* Ti2CN (I41/amd, #141), vacancy-mediated Cu diffusion, ordered-alloy cell, substitutional defect at Ti as a complex with a Ti monovacancy: r2SCAN (remark: not checked against measurements) solute-vacancy binding energy (positive if they attract) -0.04 eV